First-principles data

1. a-HfO2 with a surface OH coverage of 6.7 per nm², reaction O-H* + HfCp(NMe2)3 → O-Hf(C5H5)(NMe2)2* + HNMe2 (HfCp(NMe2)3 = (cyclopentadienyl)tris(dimethylamido)hafnium) at a full inhibitor layer of butylphosphonic acid (bound by BuPO3H2 + OH* → PC4H10O3* + H2O; 3.3 per nm²), at a gas pressure of 10 Pa, in a 1.19 nm² simulation cell: transition-state theory on ωB97M-V//r²SCAN+rVV10 (remark: not checked against measurements; from a constrained structure, not a true saddle; one patch of a glass that a learned potential made; with estimated vibrations) log10 of the rate constant of the reaction from the adsorbed state in s⁻¹ (250 °C) -36.8